{"formula": "Au5GaP", "sg": "P4/mmm", "xc": "r²SCAN+rVV10", "mean atomic volume [Å^3/atom]": 18}